{"formula": "ZrSSe", "sg": "P3m1", "case": "Cl substituting for Se (site 5 of 5), 1 in 15", "xc": "r²SCAN", "remark": "doubtful: the moment doesn't fit the electron count, so bands are partly filled on this k-mesh", "total magnetic moment per cell [μ_B]": 0.609, "maximum local spin moment [μ_B]": 0.104}
{"formula": "LaCu3P2(100) slab", "sg": "C2/m", "case": "6.6 Å slab", "xc": "HSE", "remark": "doubtful: it includes the strain energy of another functional's geometry", "surface energy σ [J/m^2]": 1.4}
{"formula": "MnZnFe4O8", "sg": "F-43m", "case": "Ni-on-Fe substitution, on 1 of 8 sublattice sites", "xc": "r²SCAN", "lattice parameter a [Å]": 8.466, "doped-site bond distance d_avg, averaged over the 6 nearest neighbours [Å]": 2.063, "change in cell volume per atom [%]": -1.425}
{"formula": "MgZn3SeTe3", "sg": "Cm", "case": "(010) surface, 8.5 Å film", "xc": "BEEF-vdW", "electron affinity (EA) [eV]": 3.7}
{"formula": "Ba3Zr2TiO9", "sg": "P-3m1", "case": "Rb-on-Ba substitution (site 2 of 2), on 1 of 9 sublattice sites", "xc": "GGA-PBEsol", "remark": "doubtful", "total magnetic moment per cell [μ_B]": 0.987}
{"formula": "Zr3Pd5", "sg": "P4/mmm", "case": "Cd-on-Pd substitution (site 2 of 3), on 1 of 20 sublattice sites", "xc": "GGA-PBEsol", "mean density of states in a window of roughly ±0.4 eV centred on EF [states/eV per atom]": 0.630}
{"formula": "ordered LaNiGe0.5Si0.5", "sg": "P4mm", "case": "As-on-Si substitution, on 1 of 4 sublattice sites", "xc": "HSE", "mean density of states in a window of roughly ±0.4 eV centred on EF [states/eV per atom]": 0.457}
{"formula": "ScGeO(100) slab", "sg": "P4/nmm", "case": "7.4 Å slab", "xc": "HSE", "remark": "doubtful: it includes the strain energy of another functional's geometry", "surface energy σ [J/m^2]": 1.1}
{"formula": "Cu2ZnSnO4", "sg": "C2/m", "case": "Cd-on-Zn substitution, on 1 of 4 sublattice sites", "xc": "mTASK", "calculated maximum gap around the Fermi energy [eV]": 1.131, "calculated energy gap between occupied and unoccupied states [eV]": 1.131}
{"formula": "La2Ru2Al", "sg": "C2/c", "xc": "r²SCAN", "Debye temperature from elastic wave velocities [K]": 237.3}
{"formula": "WCrFeAl", "sg": "F-43m", "case": "neutral antisite Fe on the Cr sublattice, periodic cell with 32 atoms", "xc": "GGA-PBEsol", "mean density of states in a window of roughly ±0.4 eV centred on EF [states/eV per atom]": 0.886, "spin polarization ratio near the Fermi energy [%]": -35.60, "total magnetic moment per cell [μ_B]": 5.66, "maximum local spin moment [μ_B]": 0.630}
{"formula": "MnFe2Co8Ni", "sg": "Cmm2", "case": "neutral missing Co atom (next to 11 Co and 1 Ni), 36-atom supercell, elemental reference states", "xc": "MACE-MPA-0 (machine-learned potential)", "formation enthalpy [eV]": 1.6}